Calculated properties

trigonal C3 Cl2 Hf2 Sc2 (P-3m1); DFT-r2SCAN; incompressibility 59 GPa
orthorhombic Al1 Ga1 Ru1 (Fdd2); DFT-r2SCAN; density 7.94 g/cm3; energy relative to competing phases -15 meV atom⁻¹; E_coh 4.86 eV atom⁻¹
marcasite iron disulfide, temperature: 600, bands: hse06, doping: 21; Boltzmann transport at a constant relaxation time (r²SCAN's bands fitted to HSE06's, with spin-orbit coupling); Seebeck coefficient at 600 K and an electron concentration of 10²¹ cm⁻³ in the constant relaxation time approximation -109 μV/K; inertial (conductivity) effective mass at 10²¹ electrons/cm³ and 600 K 1.10 m0; Nv*K* (n-type, n = 10²¹ cm⁻³, T = 600 K) 2.4; peak thermoelectric power factor (PF) for electrons at 600 K with a constant relaxation time of 10 fs 30.2 μW/(cm K²); best-axis power factor S²σ at optimal electron doping at 600 K for a relaxation time of 10 fs 38.9 μW/(cm K²); peak σS² along the most favorable axis relative to σS² along the least favorable axis at equal n-type doping (600 K) 2.2
trigonal Ag1 S2 Sc1 (P3m1); r²SCAN+rVV10; cell volume per atom 20.6 Å³/atom
ZnCo2O4 (Fd-3m); r²SCAN+U+rVV10; shear modulus G 93 GPa; E-modulus 246 GPa
Ni5O8 (P63mc); r²SCAN+U; cell volume per atom 9.6 Å³/atom
cubic Ca3 Cr2 O12 Si3 (Ia-3d); DFT-r2SCAN; formation energy per atom -3.09 eV atom⁻¹ [observed: formation enthalpy -6034.6 kJ/mol (uvarovite, 298 K)]
rhombohedral Ho3 Mn2 Ni7 (R-3m); DFT-r2SCAN; incompressibility 130 GPa
hexagonal Cs1 O2 Y1 (P6_3/mmc); r²SCAN0 (remark: without LO-TO splitting); highest optical phonon frequency at Γ 520 cm^-1
Zr5C3N2 (I4/mmm); DFT-r2SCAN; density 6.82 g/cm3; energy relative to competing phases 11 meV atom⁻¹; E_coh 7.50 eV atom⁻¹; DOS at the Fermi level 0.22 per eV per atom
Li2NiSi (F-43m); DFT-r2SCAN; shear modulus G 58 GPa; E-modulus 144 GPa
monoclinic ordered Cs0.875Li0.125Pb (C2/c); Boltzmann equation in r²SCAN+rVV10; mean relative phonon linewidth at 300 K (BTE, r2SCAN) 8.81 %
orthorhombic Ca2 Fe1 O6 Os1 (Pna2_1); r²SCAN+U; cell volume per atom 11.4 Å³/atom
tetragonal Al1 Ge2 Mo1 (P4_2/mnm); DFT-r2SCAN; shear modulus G 58 GPa; E-modulus 149 GPa
orthorhombic Ge1 Sn1 Y1 (Cmcm), spin-orbit: if heavy; the bands' velocities (r²SCAN, with PBEsol's spin-orbit correction); ħω_p (r2SCAN, incl. any SOC correction) 5.18 eV
Ba3Ag4Ga4 (Immm), (105) surface; DFT-r2SCAN; γ_surf 0.63 J/m2
(NO)F·4HF (Cc); r²SCAN+rVV10; net magnetization 0.00 μB per atom
cubic As1 Ir2 (Fm-3m), (311) slab; DFT-r2SCAN; γ_surf 1.76 J/m2
LuSi3O (P-3m1); DFT-HSE06; theoretical minimum vertical gap between the valence and conduction bands 2.02 eV
SrHfS3 (R-3); DFT-r2SCAN; incompressibility 59 GPa
trigonal Na1 Ni6 O12 (P-31m); DFT-r2SCAN; formation energy per atom -1.02 eV atom⁻¹
trigonal Ca1 O6 Si1 Te1 (P312); DFT-HSE06; theoretical VBM–CBM gap 5.47 eV
GeTe2O8 (C2/m); DFT-HSE06; theoretical minimum vertical gap between the valence and conduction bands 2.82 eV
monoclinic Hg4 K3 Rb1 Sb4 Se2 Te10 (Pm); DFT-r2SCAN; formation energy per atom -0.49 eV atom⁻¹
monoclinic O7 Sc2 Ti2 (C2/m), temperature: 300, grain: 20; Boltzmann equation in PET-MAD, on a structure that the potential relaxed and DFT didn't; direction-averaged κL for 20 nm grains at 300 K from the phonon BTE with an MLIP 3.20 W/(m K)
rock-salt PbTe (Fm-3m), temperature: 300, bands: hse06, carriers: holes, doping: 19; r²SCAN's bands fitted to HSE06's (with spin-orbit coupling); Eg of the adopted band structure in HSE06 with spin-orbit interaction 0.20 eV
rhombohedral Fe1 Ga1 O6 Rh2 (R3), start: r²SCAN; spin-polarised G0W0@r²SCAN (with r²SCAN+U's spin-orbit coupling added); spin–orbit-corrected G₀W₀(r²SCAN) bandgap 2.07 eV; energy separation between spin-up and spin-down conduction band minima from single-shot GW on r2SCAN with SOC 0.00 eV; position of the lowest empty d state relative to the CBM from r²SCAN-based G₀W₀ with spin-orbit coupling 0.00 eV
CuSbTe3 (R3m); r²SCAN+D4; cell volume per atom 26.4 Å³/atom
orthorhombic F5 K2 Ni1 (Pnma); r²SCAN+U; formation energy per atom -2.55 eV atom⁻¹
cubic ordered ZnSe0.25S0.75 (P-43m); an optimally tuned hybrid with spin-orbit coupling; theoretical VBM–CBM gap 3.45 eV
DyNiSn4 (Cmmm); DFT-r2SCAN; current spin polarisation (positive for majority spin) 0.00 %; smallest principal plasma frequency 3.00 eV; highest Drude plasma frequency along any direction 4.84 eV; electron mean free path–resistivity product λρ_0 21.9 10⁻¹⁶ Ω m²; ρλ along the best axis 16.3 10⁻¹⁶ Ω m²; product of bulk resistivity and mean free path along the least favourable axis 34.2 10⁻¹⁶ Ω m²
orthorhombic chromium vanadate (CrVO4) (Imma); HSE06, on the structure from r²SCAN+U, of the electrons alone, at long wavelengths; real part of the refractive index 2.424; optical anisotropy Δn 0.455